Hf₅ZnSnSb₂ (Cmcm, #63)
functional: r²SCAN
electrical resistivity due to phonon scattering at 300 K in the direction of highest conductivity, calculated with r²SCAN: 18.70 μΩ-cm
ratio of the largest to the smallest principal resistivity calculated with r2SCAN: 3.54
r2SCAN electron-phonon resistivity at 77 K in the Ziman approximation: 6.71 μΩ-cm
r2SCAN relative temperature coefficient of the electron-phonon resistivity, d(ln ρ)/dT, at 300 K: 0.349 % per K
Drude mean free time of electrons at 300 K from the r2SCAN functional: 13.7 fs
intraband plasma energy at the r2SCAN level: 3.19 eV

Ni₃Sb₂Te₂ (Cm, #8)
functional: r²SCAN
electrical resistivity due to phonon scattering at 300 K in the direction of highest conductivity, calculated with r²SCAN: 16.63 μΩ-cm
ratio of the largest to the smallest principal resistivity calculated with r2SCAN: 2.65
r2SCAN electron-phonon resistivity at 77 K in the Ziman approximation: 3.98 μΩ-cm
r2SCAN relative temperature coefficient of the electron-phonon resistivity, d(ln ρ)/dT, at 300 K: 0.352 % per K
Drude mean free time of electrons at 300 K from the r2SCAN functional: 12.3 fs
intraband plasma energy at the r2SCAN level: 4.28 eV

Sc3As2Se (Immm)
functional: r²SCAN
electrical resistivity due to phonon scattering at 300 K in the direction of highest conductivity, calculated with r²SCAN: 16.37 μΩ-cm
ratio of the largest to the smallest principal resistivity calculated with r2SCAN: 1.07
r2SCAN electron-phonon resistivity at 77 K in the Ziman approximation: 1.80 μΩ-cm
r2SCAN relative temperature coefficient of the electron-phonon resistivity, d(ln ρ)/dT, at 300 K: 0.383 % per K
Drude mean free time of electrons at 300 K from the r2SCAN functional: 17.0 fs
intraband plasma energy at the r2SCAN level: 4.13 eV

Sr₃Mg₇Ga₄ (C2/m, #12)
functional: r²SCAN
electrical resistivity due to phonon scattering at 300 K in the direction of highest conductivity, calculated with r²SCAN: 29.73 μΩ-cm

NbPSe (Immm, #71)
functional: r²SCAN
electrical resistivity due to phonon scattering at 300 K in the direction of highest conductivity, calculated with r²SCAN: 44.57 μΩ-cm

Ca₂ZrN₂ (P3̄m1, #164)
functional: r²SCAN
electrical resistivity due to phonon scattering at 300 K in the direction of highest conductivity, calculated with r²SCAN: 10.75 μΩ-cm
ratio of the largest to the smallest principal resistivity calculated with r2SCAN: 16.99
r2SCAN electron-phonon resistivity at 77 K in the Ziman approximation: 1.15 μΩ-cm
r2SCAN relative temperature coefficient of the electron-phonon resistivity, d(ln ρ)/dT, at 300 K: 0.448 % per K
Drude mean free time of electrons at 300 K from the r2SCAN functional: 24.3 fs
intraband plasma energy at the r2SCAN level: 3.58 eV

rocksalt ZrN (Fm3̄m, #225)
functional: r²SCAN
electrical resistivity due to phonon scattering at 300 K in the direction of highest conductivity, calculated with r²SCAN: 14.45 μΩ-cm

Nd₂RhCu (P2₁/m, #11)
functional: r²SCAN
electrical resistivity due to phonon scattering at 300 K in the direction of highest conductivity, calculated with r²SCAN: 30.64 μΩ-cm

Sc₅P₄Se (I4/m, #87)
functional: r²SCAN
electrical resistivity due to phonon scattering at 300 K in the direction of highest conductivity, calculated with r²SCAN: 13.97 μΩ-cm

CaNiSi2 (Cmcm)
functional: r²SCAN
electrical resistivity due to phonon scattering at 300 K in the direction of highest conductivity, calculated with r²SCAN: 14.10 μΩ-cm

Sr₃Al₂Si₂ (Immm, #71)
functional: r²SCAN
electrical resistivity due to phonon scattering at 300 K in the direction of highest conductivity, calculated with r²SCAN: 32.12 μΩ-cm

Ag₅InSn (P2₁/m, #11)
functional: r²SCAN
electrical resistivity due to phonon scattering at 300 K in the direction of highest conductivity, calculated with r²SCAN: 8.35 μΩ-cm
ratio of the largest to the smallest principal resistivity calculated with r2SCAN: 1.57
r2SCAN electron-phonon resistivity at 77 K in the Ziman approximation: 2.35 μΩ-cm
r2SCAN relative temperature coefficient of the electron-phonon resistivity, d(ln ρ)/dT, at 300 K: 0.342 % per K
Drude mean free time of electrons at 300 K from the r2SCAN functional: 11.4 fs
intraband plasma energy at the r2SCAN level: 6.28 eV

ScZnGe (P63/mmc)
functional: r²SCAN
electrical resistivity due to phonon scattering at 300 K in the direction of highest conductivity, calculated with r²SCAN: 25.92 μΩ-cm

Hf₆ON₂ (P3̄1m, #162)
functional: r²SCAN
electrical resistivity due to phonon scattering at 300 K in the direction of highest conductivity, calculated with r²SCAN: 29.24 μΩ-cm
ratio of the largest to the smallest principal resistivity calculated with r2SCAN: 2.01
r2SCAN electron-phonon resistivity at 77 K in the Ziman approximation: 5.90 μΩ-cm
r2SCAN relative temperature coefficient of the electron-phonon resistivity, d(ln ρ)/dT, at 300 K: 0.395 % per K
Drude mean free time of electrons at 300 K from the r2SCAN functional: 9.9 fs
intraband plasma energy at the r2SCAN level: 3.35 eV

Ta₃Al₂C (P4₁32, #213)
functional: r²SCAN
electrical resistivity due to phonon scattering at 300 K in the direction of highest conductivity, calculated with r²SCAN: 70.29 μΩ-cm
ratio of the largest to the smallest principal resistivity calculated with r2SCAN: 1.00
r2SCAN electron-phonon resistivity at 77 K in the Ziman approximation: 10.03 μΩ-cm
r2SCAN relative temperature coefficient of the electron-phonon resistivity, d(ln ρ)/dT, at 300 K: 0.384 % per K
Drude mean free time of electrons at 300 K from the r2SCAN functional: 14.2 fs
intraband plasma energy at the r2SCAN level: 2.22 eV

BaLa₃Se₄ (R3̄m, #166)
functional: r²SCAN
electrical resistivity due to phonon scattering at 300 K in the direction of highest conductivity, calculated with r²SCAN: 33.08 μΩ-cm

Sc5AsSe5 (C2/m)
functional: r²SCAN
electrical resistivity due to phonon scattering at 300 K in the direction of highest conductivity, calculated with r²SCAN: 25.18 μΩ-cm

Ni₃PdSi₄ (Pm, #6)
functional: r²SCAN
electrical resistivity due to phonon scattering at 300 K in the direction of highest conductivity, calculated with r²SCAN: 11.18 μΩ-cm

Sc₂MgZn₃ (P3̄m1, #164)
functional: r²SCAN
electrical resistivity due to phonon scattering at 300 K in the direction of highest conductivity, calculated with r²SCAN: 32.47 μΩ-cm
ratio of the largest to the smallest principal resistivity calculated with r2SCAN: 1.00
r2SCAN electron-phonon resistivity at 77 K in the Ziman approximation: 5.18 μΩ-cm
r2SCAN relative temperature coefficient of the electron-phonon resistivity, d(ln ρ)/dT, at 300 K: 0.363 % per K
Drude mean free time of electrons at 300 K from the r2SCAN functional: 12.0 fs
intraband plasma energy at the r2SCAN level: 3.54 eV

Sc₄Se₃S₂ (C2/m, #12)
functional: r²SCAN
electrical resistivity due to phonon scattering at 300 K in the direction of highest conductivity, calculated with r²SCAN: 47.13 μΩ-cm
ratio of the largest to the smallest principal resistivity calculated with r2SCAN: 1.32
r2SCAN electron-phonon resistivity at 77 K in the Ziman approximation: 7.16 μΩ-cm
r2SCAN relative temperature coefficient of the electron-phonon resistivity, d(ln ρ)/dT, at 300 K: 0.371 % per K
Drude mean free time of electrons at 300 K from the r2SCAN functional: 9.4 fs
intraband plasma energy at the r2SCAN level: 3.17 eV

Na₂Pt₃Al₉ (Cmcm, #63)
functional: r²SCAN
electrical resistivity due to phonon scattering at 300 K in the direction of highest conductivity, calculated with r²SCAN: 22.14 μΩ-cm

ThIr₂Ge₂ (P4/nmm, #129)
functional: r²SCAN
electrical resistivity due to phonon scattering at 300 K in the direction of highest conductivity, calculated with r²SCAN: 50.61 μΩ-cm

YNi₂Ga₅ (Immm, #71)
functional: r²SCAN
electrical resistivity due to phonon scattering at 300 K in the direction of highest conductivity, calculated with r²SCAN: 12.44 μΩ-cm
ratio of the largest to the smallest principal resistivity calculated with r2SCAN: 1.53
r2SCAN electron-phonon resistivity at 77 K in the Ziman approximation: 2.69 μΩ-cm
r2SCAN relative temperature coefficient of the electron-phonon resistivity, d(ln ρ)/dT, at 300 K: 0.353 % per K
Drude mean free time of electrons at 300 K from the r2SCAN functional: 11.8 fs
intraband plasma energy at the r2SCAN level: 5.27 eV

Ho₂Hg₃Pb₃ (Pmmm, #47)
functional: r²SCAN
electrical resistivity due to phonon scattering at 300 K in the direction of highest conductivity, calculated with r²SCAN: 28.26 μΩ-cm